Calculated properties

We ran DFT-PBEsol on Fr₃Cu₂AgSb₂ (space group C2/m) (remark: doubtful: the cell and its end members may not have kept one structure) and found that its energy relative to the composition-weighted average of Fr₃Ag₃Sb₂ and Fr₃Cu₃Sb₂ in their R3̄m forms is -0.853 meV per atom.

We ran DFT-r2SCAN on Fr₃CuAg₂Sb₂ (space group C2/m) (remark: doubtful: the cell and its end members may not have kept one structure) and found that its energy relative to the composition-weighted average of Fr₃Ag₃Sb₂ and Fr₃Cu₃Sb₂ in their R3̄m forms is -0.360 meV per atom.